Simulation summary

When Ti<sub>2</sub>SiGe (#51) is calculated with PBEsol, the DOS near E<sub>F</sub> (about ±0.2 eV) is 0.562 states/eV per atom.
When HfNbN<sub>2</sub> (#12) (+2.4% [100] uniaxial strain, lateral dimensions fixed) is calculated with PBE, the DOS near E<sub>F</sub> (about ±0.2 eV) is 0.350 states/eV per atom and the applied uniaxial stress (σ > 0 for tension) is 11.02 GPa.